Computed values

DFT (PBEsol) run on monoclinic Co3AlSi5 (space group C2/c) finished: lowest zone-center optical phonon frequency (negative if imaginary) = 123.8 1/cm
MACE-MPA-0+D3(BJ) (machine-learned potential) run on monoclinic CrTe2I (space group C2/m) (remark: doubtful: it relaxed to a cell whose proportions differ from the given one's by over 8%) finished: lowest zone-center optical phonon frequency (negative if imaginary) = 45.83 1/cm
PET-OMat-S (machine-learned potential) run on orthorhombic Hf3Se (space group Cmcm) finished: lowest zone-center optical phonon frequency (negative if imaginary) = 68.31 1/cm
MACE-MPA-0 (machine-learned potential) run on orthorhombic Mg2RhNiSb2 (space group Ibam) finished: lowest zone-center optical phonon frequency (negative if imaginary) = 42.02 1/cm